First-principles data

According to r2SCAN, a near-interface Si2O≡Si• center with added Cl in Al2O3/Si(001) (0.6 Å into the Si from interface 1, the upper (001) face of Si against Al2O3) (remark: one site in one model; the site was built around H, so may be tight; a lower structure may be missing; not checked against measurements) has a binding energy (positive if bound) relative to a free Cl atom (charge 0 before and after) of 3.60 eV, a binding energy (positive if bound) relative to a free Cl atom (Fermi level at the VBM of Si) of 3.27 eV, a binding energy (positive if bound) relative to a free Cl atom (Fermi level at mid-gap of Si) of 3.60 eV and a binding energy (positive if bound) relative to a free Cl atom (Fermi level at the CBM of Si) of 3.51 eV. At the HSE06 level, a Ga dangling bond with three As back-bonds plus an added Cl atom near the interface between HfO2 and GaAs(110) (0.9 Å into the GaAs from interface 2, the lower (110) face of GaAs against HfO2) (remark: one site in one model; the site was built around H, so may be tight; a lower structure may be missing; the passivant also bonds to other atoms; not checked against measurements) shows a binding energy (positive if bound) relative to a free Cl atom (charge 0 before and after) of 3.60 eV, a binding energy (positive if bound) relative to a free Cl atom (Fermi level at the VBM of GaAs) of 2.48 eV, a binding energy (positive if bound) relative to a free Cl atom (Fermi level at mid-gap of GaAs) of 3.10 eV and a binding energy (positive if bound) relative to a free Cl atom (Fermi level at the CBM of GaAs) of 3.48 eV.